{"compound": "adsorbate-free RuAl(110)", "system": "ordered monolayer of the phosphonic acid C4H11O3P (R-PO(OH)2 → RPO3* + H2, R = butyl), 1-molecule cell, 3.99 molecules/nm²", "method": "r²SCAN+rVV10 on rev-vdW-DF2 geometries", "remark": "this kind of calculation missed its lab check; r2SCAN+rVV10's magnetism here may be an artefact; such changes were mostly too negative", "work-function modification Δϕ due to the coating [eV]": -1.33}
{"compound": "pristine (111) facet of Ag", "system": "ordered monolayer of the carboxylic acid C3H6O2 (R-COOH → RCOO* + ½ H2, R = ethyl), 1-molecule cell, 4.63 molecules/nm²", "method": "optB88-vdW on rev-vdW-DF2 geometries", "remark": "this kind of calculation missed its lab check; such changes were mostly too negative; noisy by about 0.05 eV", "work-function modification Δϕ due to the coating [eV]": -0.13}
{"compound": "Si(111):H (1 H per topmost Si)", "system": "ordered monolayer of the alkene C8H7F9 (Si-H* + R-CH=CH2 → Si-CH2CH2R*, R = 1H,1H,2H,2H-perfluorohexyl), 2-molecule cell, 3.13 molecules/nm²", "method": "r²SCAN+rVV10 on rev-vdW-DF2 geometries", "remark": "this kind of calculation missed its lab check; such changes were mostly too negative", "vacuum level shift ΔE_vac on coating, excluding band bending [eV]": 0.34}
{"compound": "clean θ-TaN(0001) slab terminated in Ta", "system": "ordered monolayer of the carboxylic acid C7H6O2 (R-COOH → RCOO* + ½ H2, R = phenyl), 2-molecule cell, 3.84 molecules/nm²", "method": "rev-vdW-DF2", "remark": "this kind of calculation missed its lab check; such changes were mostly too negative; a carboxylate has bent over, and binds through its carbon too; a ring has leant over, and binds through its carbons", "work-function modification Δϕ due to the coating [eV]": -1.71}
{"compound": "pristine (100) facet of Cu", "system": "ordered monolayer of the amine C10H6F17N (R-NH2 → RNH2*, R = 1H,1H,2H,2H-perfluorodecyl), 1-molecule cell, 3.16 molecules/nm²", "method": "BEEF-vdW on rev-vdW-DF2 geometries", "remark": "this kind of calculation missed its lab check; such changes were mostly too negative", "work-function modification Δϕ due to the coating [eV]": -0.71}
{"compound": "pristine (110) surface of rutile SnO2", "system": "ordered monolayer of the sulfonic acid C18H38O3S (R-SO3H → RSO3* + H*, R = octadecyl, H* on a surface anion), 2-molecule cell, 4.66 molecules/nm²", "method": "BEEF-vdW on rev-vdW-DF2 geometries", "remark": "this kind of calculation missed its lab check; sensitive to the slab's thickness; such changes were mostly too negative; not every molecule is bonded to the surface", "vacuum level shift ΔE_vac on coating, excluding band bending [eV]": -1.14}
{"compound": "clean (001) surface of monoclinic HfO2", "system": "ordered monolayer of the sulfonic acid C10H5F17O3S (R-SO3H → RSO3* + H*, R = 1H,1H,2H,2H-perfluorodecyl, H* on a surface anion), 1-molecule cell, 3.79 molecules/nm²", "method": "BEEF-vdW on rev-vdW-DF2 geometries", "remark": "this kind of calculation missed its lab check; such changes were mostly too negative; the surface may rebuild to a lower form", "vacuum level shift ΔE_vac on coating, excluding band bending [eV]": 0.35}
{"compound": "clean (-111) surface of monoclinic ZrO2", "system": "ordered monolayer of the carboxylic acid C13H23F3O2 (R-COOH → RCOO* + H*, R = 12,12,12-trifluorododecyl, H* on a surface anion), 1-molecule cell, 2.25 molecules/nm²", "method": "rev-vdW-DF2", "remark": "this kind of calculation missed its lab check; such changes were mostly too negative", "vacuum level shift ΔE_vac on coating, excluding band bending [eV]": -0.88}
{"compound": "adsorbate-free AlN(10-10)", "system": "ordered monolayer of the carboxylic acid C13H26O2 (R-COOH → RCOO* + H*, R = dodecyl, H* on a surface anion), 1-molecule cell, 3.24 molecules/nm²", "method": "BEEF-vdW on rev-vdW-DF2 geometries", "remark": "this kind of calculation missed its lab check; such changes were mostly too negative", "vacuum level shift ΔE_vac on coating, excluding band bending [eV]": -1.41}
{"compound": "pristine (111) facet of Au", "system": "ordered monolayer of the sulfonic acid C8H18O3S (R-SO3H → RSO3* + ½ H2, R = octyl), 1-molecule cell, 3.43 molecules/nm²", "method": "BEEF-vdW on rev-vdW-DF2 geometries", "remark": "this kind of calculation missed its lab check; such changes were mostly too negative; without the herringbone reconstruction", "work-function modification Δϕ due to the coating [eV]": 0.88}
{"compound": "adsorbate-free NiAl(110)", "system": "ordered monolayer of the sulfonic acid C18H38O3S (R-SO3H → RSO3* + ½ H2, R = octadecyl), 1-molecule cell, 4.33 molecules/nm²", "method": "r²SCAN+rVV10 on rev-vdW-DF2 geometries", "remark": "this kind of calculation missed its lab check; such changes were mostly too negative", "work-function modification Δϕ due to the coating [eV]": -1.49}
{"compound": "bare tetragonal SrTiO3(001), SrO-ended", "system": "ordered monolayer of the phosphonic acid C6H7O3P (R-PO(OH)2 → RPO3H* + H*, R = phenyl, H* on a surface anion), 1-molecule cell, 3.3 molecules/nm²", "method": "optB88-vdW on rev-vdW-DF2 geometries", "remark": "this kind of calculation missed its lab check; such changes were mostly too negative; protons moved, so the layer isn't quite the equation's product", "vacuum level shift ΔE_vac on coating, excluding band bending [eV]": 2.44}